Computed values

compound & system & method & remark & transition-state energy relative to the adsorbed reactant [eV] \\
\hline
Ir–acac bond cleavage on Ir(100) (Ir(acac)(CO)* → Ir(CO)* + acac*) & acac: acetylacetonate & rev-vdW-DF2 & this method missed its lab check; the saddle is mainly another motion than the bond's breaking & 0.69 \\